| Crystal | Symmetry | Method | Linear absorption coefficient (direct transitions, 589 nm) [per μm] | Limiting efficiency of a 0.5-micrometre-thick solar cell based on the direct absorption spectrum [%] |
|---|---|---|---|---|
| NaCu3ZrTe4 | P-43m | r2SCAN+rVV10 shifted to the HSE06 gap | 0.00 | 5.7 |
| CoBe4Ga | F-43m | r2SCAN shifted to the HSE06 gap | 50 | 0.1 |
| ZnCo2S4 | Fd-3m | r2SCAN shifted to the HSE06 gap | 0.00 | 8.0 |
| K2Pb2S3 | I213 | r2SCAN shifted to the HSE06 gap+SOC | 9.5 | 27.8 |
| SrAg3Ti4O12 | Im-3 | r2SCAN shifted to the HSE06 gap | 53 | 19.7 |
| Ra2CeUO6 | Fm-3m | r2SCAN+U shifted to the HSE06 gap | 0.00 | 2.4 |
| SnSe2 | Fd-3m | r2SCAN+rVV10 shifted to the HSE06 gap | 2.5 | 14.9 |
| K2CaPuO6 | Fm-3m | r2SCAN shifted to the HSE06 gap+SOC | 0.00 | 17.5 |